DFT results

HSE06 on r2SCAN geometries run on SiC in F-43m, interstitial O at the C core of the 90° Shockley partial, Burgers vector 1/6⟨112⟩, line along ⟨110⟩, glide plane (111), core structure: glide set, with the double-period reconstruction, one defect per 12.3 Å of line (remark: not checked against measurements) finished: most stable charge state at the dislocation core with the Fermi level at mid-gap = 2 e, most stable charge state in the bulk with the Fermi level at mid-gap = 0.00 e, +2/+1 charge-state transition energy at the dislocation core, referenced to the bulk valence band edge = 1.54 eV
HSE06 on r2SCAN geometries run on cubic cadmium(II) telluride in F-43m, cubic, Cu interstitial at the Te-terminated core of the Frank partial dislocation of interstitial character, partial with b = 1/3⟨111⟩ bounding a (111) stacking fault, ξ ∥ ⟨110⟩, lowest-energy core of those found, 1 defect per 18.5 Å of line length (remark: not checked against measurements) finished: most stable charge state at the dislocation core with the Fermi level at mid-gap = 1 e, most stable charge state in the bulk with the Fermi level at mid-gap = 1 e
r²SCAN run on an extra Ga atom in densified amorphous SiO2, Fermi level at mid-gap (remark: not checked against measurements; the glass is a bond-switching model) finished: most stable charge state = 1 e
PBEsol on r2SCAN geometries run on an extra Zn atom in amorphous La2Si2O7, Fermi level at mid-gap (remark: not checked against measurements; a learned potential made the glass) finished: most stable charge state = 2 e
r²SCAN run on Ag_i in amorphous Ta2O5, EF = Eg/2 above the VBM (remark: not checked against measurements; a learned potential made the glass) finished: most stable charge state = 1 e
r²SCAN run on an extra Ir atom in amorphous La2O3, Fermi level at mid-gap (remark: not checked against measurements; a learned potential made the glass) finished: most stable charge state = 1 e
r²SCAN run on Zn_i in amorphous SnO2, EF = Eg/2 above the VBM (remark: not checked against measurements; a learned potential made the glass) finished: most stable charge state = 2 e
HSE06 on r2SCAN geometries run on an extra Sn atom in organosilicate glass (SiCOH) with one methyl group to three Si, Fermi level at mid-gap (remark: not checked against measurements; the glass is a bond-switching model; a higher charge may be more stable; no lower charge was tried) finished: most stable charge state = 1 e
HSE06 on r2SCAN geometries run on Co_i in amorphous Na2Si2O5, EF = Eg/2 above the VBM (remark: not checked against measurements; a learned potential made the glass) finished: most stable charge state = 2 e
HSE06 on r2SCAN geometries run on interstitial Rh in organosilicate glass (SiCOH) where methyl groups number one-third of the Si atoms, EF = Eg/2 above the VBM (remark: not checked against measurements; the glass is a bond-switching model) finished: most stable charge state = 0.00 e
r2SCAN+rVV10 on r2SCAN geometries run on sp²-bonded amorphous BN with a single Mo interstitial, EF = Eg/2 above the VBM (remark: not checked against measurements; the glass is a bond-switching model) finished: most stable charge state = 1 e
r²SCAN run on an extra Fe atom in organosilicate glass (SiCOH) with two methyl groups to three Si, Fermi level at mid-gap (remark: not checked against measurements; the glass is a bond-switching model; a higher charge may be more stable) finished: most stable charge state = 1 e
HSE06 on r2SCAN geometries run on Si in Fd-3m, O on Si's site at the 90° Shockley partial, Burgers vector 1/6⟨112⟩, line along ⟨110⟩, glide plane (111), core structure: glide set, with the single-period reconstruction, one defect per 15.4 Å of line (remark: not checked against measurements) finished: most stable charge state at the dislocation core with the Fermi level at mid-gap = 0.00 e, most stable charge state in the bulk with the Fermi level at mid-gap = 0.00 e, ε(0/-1) − E_VBM in the bulk = 0.81 eV
HSE06 on r2SCAN geometries run on cubic boron monoarsenide in F-43m, cubic, In_B at the As core of the 30° Shockley partial dislocation, Burgers vector 1/6⟨112⟩, line along ⟨110⟩, glide plane (111), core structure: glide set, with its core atoms paired along the line, one defect per 13.5 Å of line (remark: not checked against measurements) finished: most stable charge state at the dislocation core with the Fermi level at mid-gap = 0.00 e, most stable charge state in the bulk with the Fermi level at mid-gap = 0.00 e
r²SCAN run on an extra Ag atom in amorphous TiO2, Fermi level at mid-gap (remark: not checked against measurements; a learned potential made the glass) finished: most stable charge state = 1 e
r²SCAN run on Mg_i in amorphous SnO2, EF = Eg/2 above the VBM (remark: not checked against measurements; a learned potential made the glass) finished: most stable charge state = 2 e
PBEsol on r2SCAN geometries run on K_i in amorphous Sc2O3, EF = Eg/2 above the VBM (remark: not checked against measurements; a learned potential made the glass) finished: most stable charge state = 1 e
HSE06 on r2SCAN geometries run on cubic gallium monophosphide in F-43m, cubic, V_Ga at the P core of the 30° Shockley partial dislocation, Burgers vector 1/6⟨112⟩, line along ⟨110⟩, glide plane (111), core structure: glide set, with its core atoms paired along the line, one defect per 15.4 Å of line (remark: not checked against measurements; a neighbour fills the vacancy at the core or in the bulk) finished: most stable charge state at the dislocation core with the Fermi level at mid-gap = -1 e, most stable charge state in the bulk with the Fermi level at mid-gap = -2 e, ε(+3/+1) − E_VBM in the bulk = 0.37 eV, ε(+1/-2) − E_VBM in the bulk = 1.01 eV, ε(-2/-3) − E_VBM in the bulk = 1.12 eV
HSE06 on r2SCAN geometries run on ZnSe in F-43m, Cu on Zn's site at the Se core of the 30° Shockley partial, Burgers vector 1/6⟨112⟩, line along ⟨110⟩, glide plane (111), lowest core structure found, one defect per 16.0 Å of line (remark: not checked against measurements) finished: most stable charge state at the dislocation core with the Fermi level at mid-gap = 1 e, most stable charge state in the bulk with the Fermi level at mid-gap = -1 e, ε(0/-1) − E_VBM in the bulk = 0.64 eV
r2SCAN+rVV10 on r2SCAN geometries run on Mo_i in amorphous TeO2, EF = Eg/2 above the VBM (remark: not checked against measurements; a learned potential made the glass; no lower charge was tried) finished: most stable charge state = 0.00 e
HSE06 on r2SCAN geometries run on cubic aluminium arsenide in F-43m, cubic, substitutional B on the Al site at the Al-core 30° Shockley partial, Burgers vector 1/6⟨112⟩, line along ⟨110⟩, glide plane (111), core structure: glide set, with its core atoms paired along the line, one defect per 16.1 Å of line (remark: not checked against measurements) finished: most stable charge state at the dislocation core with the Fermi level at mid-gap = 0.00 e, most stable charge state in the bulk with the Fermi level at mid-gap = 0.00 e
HSE06 on r2SCAN geometries run on Rh dissolved interstitially in a-Si:H with 10% H, EF = Eg/2 above the VBM (remark: not checked against measurements; a learned potential made the glass; no lower charge was tried) finished: most stable charge state = -1 e
DD-PBE0 on r2SCAN geometries run on Hf_i in amorphous Si3N4, EF = Eg/2 above the VBM (remark: not checked against measurements; a learned potential made the glass; no lower charge was tried; the guest binds to a flaw of the glass in some cells) finished: most stable charge state = 0.00 e
r2SCAN+rVV10 on r2SCAN geometries run on Au_i in amorphous InGaZnO4, EF = Eg/2 above the VBM (remark: not checked against measurements; a learned potential made the glass) finished: most stable charge state = 1 e
HSE06 on r2SCAN geometries run on Ir interstitial in a-SiBCN with 8% H, EF = Eg/2 above the VBM (remark: not checked against measurements; the glass is a bond-switching model; no lower charge was tried; the guest binds to a flaw of the glass in some cells) finished: most stable charge state = -1 e
HSE06 on r2SCAN geometries run on GaAs in F-43m, As vacancy at the As core of the Lomer edge dislocation, Burgers vector 1/2⟨110⟩, line along ⟨110⟩, glide plane (001), core structure: 5/7 ring, one defect per 16.0 Å of line (remark: not checked against measurements; the crystal between the cell's cores is strongly sheared) finished: stable q (core site, EF 47% of the way from VBM to CBM) = -1 e, lowest-formation-energy charge state in the bulk crystal, EF − EV = 47% of Eg = 1 e, ε(+3/+1) − E_VBM in the bulk = 0.08 eV, ε(+1/-1) − E_VBM in the bulk = 0.80 eV, ε(-1/-3) − E_VBM in the bulk = 1.13 eV
r2SCAN+rVV10 on r2SCAN geometries run on interstitial Co atom in amorphous hydrogenated silicon carbonitride, a-SiCN:H, containing 21 at.% H, EF = Eg/2 above the VBM (remark: not checked against measurements; the glass is a bond-switching model; the guest binds to a flaw of the glass in some cells) finished: most stable charge state = 0.00 e
r²SCAN run on an extra Sn atom in amorphous LaAlO3, Fermi level at mid-gap (remark: not checked against measurements; a learned potential made the glass) finished: most stable charge state = 2 e
r2SCAN+rVV10 on r2SCAN geometries run on an extra Ir atom in porous organosilicate glass (SiCOH) with two methyl groups to three Si, Fermi level at mid-gap (remark: not checked against measurements; the glass is a bond-switching model) finished: most stable charge state = 0.00 e
HSE06 on r2SCAN geometries run on an extra Rh atom in amorphous Si4O5N2, Fermi level at mid-gap (remark: not checked against measurements; a learned potential made the glass; no lower charge was tried) finished: most stable charge state = 0.00 e
HSE06 on r2SCAN geometries run on cubic germanium in Fd-3m, cubic, Ge-site As impurity at the 90-degree Shockley partial dislocation, Burgers vector 1/6⟨112⟩, line along ⟨110⟩, glide plane (111), core structure: glide set, with the single-period reconstruction, one defect per 16.1 Å of line (remark: not checked against measurements; an electronic state is unsure) finished: most stable charge state at the dislocation core with the Fermi level at mid-gap = -1 e, most stable charge state in the bulk with the Fermi level at mid-gap = 1 e, +1/-1 charge-state transition energy at the dislocation core, referenced to the bulk valence band edge = 0.28 eV
r2SCAN+rVV10 on r2SCAN geometries run on an extra Ir atom in amorphous CaMgSi2O6, Fermi level at mid-gap (remark: not checked against measurements; a learned potential made the glass) finished: most stable charge state = 1 e